{"compound": "Pca2_1 Hf0.5Zr0.5O2 (001) slab in vacuum (6 cation layers)", "system": "polar axis c, Hf and Zr in alternate planes, 1×2 cell, with 2 × (OH⁻ added on the positive face and H⁺ added on the negative face), doped with 2 N for O and 1 O vacancy per 53 Å² cell, dopants in the outermost cation layer at the polarization's positive face", "method": "r²SCAN+rVV10", "remark": "not checked against measurements; includes a lasting rearrangement of the host", "minimum N–oxygen vacancy separation [Å]": 5.02, "N–N nearest-neighbour separation [Å]": 3.49, "shortest distance from O vacancy to N [Å]": 4.11, "avg. bond-vector change (far from dopants) [Å]": 0.01}